DFT results

With r²SCAN, we obtain for BaMnIn4O8 (Imm2) a highest spin moment of any atom of 4.590 Bohr magnetons.

Calculations on In2Ga3AlP6 (P3m1) with GFN1-xTB (tight binding) yield a bulk modulus B of 71 GPa.

Calculations on Ga3Al2BN6 (Cm) with revTPSS yield a cell volume per atom of 10 Å³/atom.

With PBE+D3(BJ), we obtain for LiCuBr2 (P-4m2) (remark: without LO-TO splitting) a highest Γ-point phonon frequency of 341 cm^-1.

Calculations on InGaAl2Se6 (P-3m1) (+1.5% biaxial strain parallel to (10-10)) with PBE+D3(BJ) yield a c-axis length of 18.61 Å, a calculated density of 4.954 g/cm³, an average nearest-neighbour interatomic distance of 2.524 Å, a d_min(Al–first shell) of 2.381 Å, a maximum first-shell Al–neighbour separation r_max of 2.451 Å and an εzz (z normal to the (10-10) plane) of -1.608 %.

With PET-OMAD-S (machine-learned potential), we obtain for Y2ScInN4 (Cm) (remark: without LO-TO splitting) a highest Γ-point phonon frequency of 585 cm^-1.

Calculations on CoNi2Si6 (Immm) (-1.5% [100] uniaxial strain) with PBEsol yield a maximum first-shell Co–neighbour separation r_max of 2.296 Å and an average Poisson strain of 0.444 %.

With r²SCAN, we obtain for BiNbO4 (Cmmm) a hole effective mass mh* harmonically averaged over directions of 0.376 m0.

With rev-vdW-DF2, we obtain for ScTaSb2Cl2 (P2/m) a cell volume per atom of 24 Å³/atom.

With PET-OMAD-S (machine-learned potential), we obtain for Pt3Zn3Ga2 (Pmm2) a cell volume per atom of 14 Å³/atom.

With HSE06@PBE, we obtain for a two-dimensional crystal of PbSe (strained +2.4% along both in-plane axes) a calculated Eg of 1.7 eV.

Calculations on corundum-type Mg4Ta2O9 (P-3c1) (+1.2% biaxial strain parallel to (11-20)) with MACE-MPA-0 (machine-learned potential) yield an energy difference ΔE with respect to the unstrained lattice of 2.804 meV per atom and an average in-plane stress (tensile positive) of 3.295 GPa.

With PBE+D3, we obtain for MgZn2O3 (P63mc) an energy relative to the P3m1 ordering with 33% unlike pairs of 0.345 meV per atom.

With SevenNet-0 (machine-learned potential), we obtain for ordered InTe0.5S0.5 (R-3m) (P = 0.5 GPa) a cell volume per atom of 27 Å³/atom.

With PBE, we obtain for a sheet of HfSe2 an a of 3.773 Å, an average nearest-neighbour interatomic distance of 2.689 Å and a vertical distance between the top and bottom atoms of 3.151 Å.

Calculations on CoNiAl2 (P4/mmm) (P = 16 GPa) with r²SCAN yield a density of states within about 0.2 eV of the Fermi energy of 0.475 states/eV per atom and a mean Fermi velocity ⟨vF⟩ of 4.256 10⁵ m/s.

Calculations on In3AlP2As2 (Pmm2) (-1.5% biaxial strain parallel to (001)) with PET-OMat-S (machine-learned potential) yield a cell volume per atom of 26 Å³/atom.

Calculations on Ge2ZrTiO6 (Fm-3m) with PBE yield an effective mass of electrons of 0.28 m0.

Calculations on Pb2TiSnO6 (Pmm2) (on the lattice of Pb2ZrSnO6) with WC yield a calculated direct gap Eg,dir of 1.848 eV.

Calculations on BaAuInAs2 (P3m1) (-3% uniaxial strain along [0001]) with PBEsol yield an energy difference ΔE with respect to the unstrained lattice of 4.896 meV per atom and an applied uniaxial stress (σ > 0 for tension) of -1.804 GPa.

Calculations on a two-dimensional crystal of Pd2TeSeS2 (strained -1% along both in-plane axes) with PBE0@PBE (remark: doubtful) yield an E_vac − E_CBM of 3.5 eV.

With GFN1-xTB (tight binding), we obtain for CuPt-ordered InP0.5As0.5 (+0.5% [0001] uniaxial strain) an energy difference ΔE with respect to the unstrained lattice of 0.150 meV per atom and an applied uniaxial stress (σ > 0 for tension) of 0.355 GPa.

Calculations on C15 CaAl2 (Fd-3m) with LDA yield a density of states within about 0.2 eV of the Fermi energy of 0.475 states/eV per atom.

With PBEsol, we obtain for a two-dimensional crystal of Bi2Sb2SeTe5 (uniaxial Δa/a0 = +3%, with a the shortest lattice vector) an in-plane transverse strain of -0.794 %.